First-principles data

| crystal | space group | system | functional | calculated band-gap energy [eV] | measured |
|---|---|---|---|---|---|
| ordered Mg0.5Zn0.5S | P-4m2, no. 115 | - | GW (G0W0 from PBE) | 4.02 | - |
| rock-salt manganese sulfide | - | constrained to the CdS lattice | DFT-PBEsol | 0.00 | - |
| BaBiO2Br | I4mm, no. 107 | - | DFT-HSE06 | 2.79 | - |
| rhombohedral BaTiO3 | R3m | - | GW (G0W0 from LDA) | 3.98 | BaTiO3 (P4mm): band gap 3.3 eV (n-type) |
| lithium hexafluoroarsenate | R-3, no. 148 | - | DFT-PBE | 5.32 | - |
| BaFe2S4 | I4/m, no. 87 | -1.5% [001] uniaxial strain | DFT-PBE | 0.00 | - |
| GaAl2PAs2 | P3m1, no. 156 | (0001) plane strained biaxially by +1.5% | HSE06@PBE | 1.56 | - |
| bcc iron | - | (001) plane strained biaxially by -1.5% | DFT-r2SCAN | 0.00 | unstrained Fe (Im-3m): band gap 0 eV (a metal, no gap) |
| MoReS3Se | P3m1, no. 156 | - | TPSS | 0.00 | - |
| TaTi3Si4 | Pmmm | +4.5% biaxial strain in the (001) plane | PW91 | 0.00 | - |
| TaMo3S8 | Imm2, no. 44 | +0.5% [010] uniaxial strain | r2SCAN+rVV10 | 0.00 | - |
| GaAsP2Se6 | P21, no. 4 | - | SCAN | 0.75 | - |